{"formula": "Ti3VC4", "sg": "Cmmm", "xc": "PBEsol", "remark": "100% if the elements aren't told apart", "Wulff area ratio A_{hkl}/A_total for the dominant form [%]": 68}
{"formula": "GdFeO3", "sg": "Pnma", "xc": "r2SCAN", "G [GPa]": 85, "E-modulus [GPa]": 221}
{"formula": "Cs2NiAs2(010)", "sg": "Cmcm, #63", "case": "ISPIN = 1", "xc": "r2SCAN", "VBM depth below vacuum [eV]": 1.35}
{"formula": "K4CdAs2", "sg": "R-3m", "xc": "an optimally tuned hybrid (PBE-based, with a spin-orbit correction)", "calculated direct–fundamental bandgap difference (optimally tuned hybrid functional) [eV]": 0.01}